* tetragonal PuOs₂Sn₂ (space group I4/mmm): DFT (r2SCAN) electronic DOS in a window of about ±0.2 eV centered on the Fermi energy 0.768 states/eV per atom, degree of spin polarisation around E_F 18.10 %, largest on-site spin moment 5.260 Bohr magnetons
* rhombohedral Ge₅STe₄ (space group R-3m): DFT (r2SCAN) enthalpy of formation -0.01 eV per atom
* PoBiBr (space group P3m1), +3% uniaxial strain along [11-20]: MS1 threshold energy for strong absorption (10 per micrometer) 1.639 eV, reflectance at 589 nm 44.84 %, RI at 589 nm 4.678, extinction coefficient k at 589 nm 1.296, RI at 193 nm 0.690, extinction coefficient k at 193 nm 1.188
* cubic TiCu₅ (space group F-43m), +1.5% uniaxial strain along [110]: DFT-PBEsol atomic volume 12.4 Å³ per atom
* hexagonal Y₃Ni₂MnAl₃ (space group P-62m): vdW-DF-cx calculated band gap 0.00 eV
* orthorhombic C₄H₁₀N₂O₄ (space group P2₁2₁2₁): rVV10 orientationally averaged effective hole mass (harmonic average) 4.814 m₀
* Sc2SiSe (space group R-3m), on the lattice of Sc2SiS: hybrid DFT (HSE06) calculated band gap 0.00 eV
* tetragonal Ga₂BiSb (space group P-4m2), P-4m2 order with 33% unlike pairs: AM05 (remark: doubtful: it includes the strain energy of another functional's geometry) enthalpy of formation -0.03 eV per atom
* monoclinic RhCu₁₁ (space group C2/m): PBEsol+SOC electronic DOS in a window of about ±0.4 eV centered on the Fermi energy 0.394 states/eV per atom
* pyrite-type GeN2 (space group Pa-3), -2% uniaxial strain along [111]: DFT (r2SCAN) (remark: doubtful) orientationally averaged effective hole mass (harmonic average) 0.491 m₀
* ScPbSe3 (space group Cmc21): MS-B86bl electronic DOS in a window of about ±0.2 eV centered on the Fermi energy 0.353 states/eV per atom
* orthorhombic MgZn₂HgSe₄ (space group Ama2): hybrid DFT (HSE06) atomic volume 25.4 Å³ per atom
* orthorhombic VRu₃ (space group Imm2): DFT (r2SCAN) electronic DOS in a window of about ±0.2 eV centered on the Fermi energy 0.760 states/eV per atom, average Fermi velocity 4.190 10⁵ m/s
* YLuN2 (space group P-3m1), +2.4% biaxial strain in the (0001) plane: DFT-PBEsol strain energy per atom 18.55 meV/atom, mean in-plane normal stress in the tension-positive convention 8.890 GPa
* r-TiAl₂, +0.75% biaxial strain in the (001) plane: DFT-PBEsol electronic DOS in a window of about ±0.4 eV centered on the Fermi energy 0.460 states/eV per atom, strain energy per atom 1.159 meV/atom, mean in-plane normal stress in the tension-positive convention 1.761 GPa
* rhombohedral MgCd₃S₂Se₂ (space group R3m): PET-MAD-S 1.6 (machine-learned potential) (remark: without LO-TO splitting) ω_max(Γ) 298 cm^-1
* CCl2F3I (space group Cmce), +2.4% uniaxial strain along [001]: r2SCAN+D3(BJ) d_max from F to its first coordination shell 1.317 Å, strain averaged over the two transverse directions -0.601 %
* orthorhombic Na₂PtS₂ (space group Immm), +0.8% uniaxial strain along [010]: hybrid DFT (HSE06) d_max from Pt to its first coordination shell 2.349 Å, strain averaged over the two transverse directions -0.120 %
* monoclinic TaNb₂Ni₂Al₇ (space group Cm): PET-OMat-S (machine-learned potential) atomic volume 15.2 Å³ per atom
* hexagonal CaZnSi (space group P-6m2): SCAN+rVV10 electronic DOS in a window of about ±0.2 eV centered on the Fermi energy 0.357 states/eV per atom, average Fermi velocity 5.368 10⁵ m/s
* rhombohedral Ga₂AlB₂P₅ (space group R3m), -2% uniaxial strain along [0001]: PET-OMAD-S (machine-learned potential) atomic volume 16.4 Å³ per atom
* monoclinic TaWMo₂S₈ (space group Cm), -3.6% biaxial strain in the (100) plane: MS1 electronic DOS in a window of about ±0.4 eV centered on the Fermi energy 0.288 states/eV per atom
* tetragonal CaZrN₂ (space group I4₁/amd): hybrid DFT (HSE06) electron band mass 0.20 m₀
* tetragonal Pd₂NiSiGe₂ (space group P-4m2): DFT-PBEsol electronic DOS in a window of about ±0.2 eV centered on the Fermi energy 0.305 states/eV per atom
* trigonal Hf₂VSe₄Te₂ (space group P3m1): rev-vdW-DF2 magnetization M 0.10 μB/atom
* Ti3Mo5 (space group Cmmm): optB88-vdW electronic DOS in a window of about ±0.2 eV centered on the Fermi energy 1.322 states/eV per atom
* Sr2UCu2S5 (space group C2/m), +2% uniaxial strain along [001]: DFT-PBEsol d_max from U to its first coordination shell 2.709 Å, strain averaged over the two transverse directions -0.475 %
* monoclinic C₆H₁₄N₄O₆ (space group P2₁/c), +1.5% biaxial strain in the (100) plane: HSE06+D3 (remark: doubtful) orientationally averaged effective hole mass (harmonic average) 6.028 m₀
* Sn4Te3Se (space group Pm-3m): hybrid DFT (HSE06) enthalpy of formation -0.28 eV per atom
* trigonal Ca₂MgS₃ (space group P-3m1): DFT (r2SCAN) Debye characteristic temperature from elastic data 485.8 K
* tetragonal Ti₄O₅ (space group I4/m), +1% biaxial strain in the (100) plane: DFT-PBEsol atomic volume 9.9 Å³ per atom
* tetragonal Mg₂STe (space group I-42d): DFT (r2SCAN) bulk modulus K 48 GPa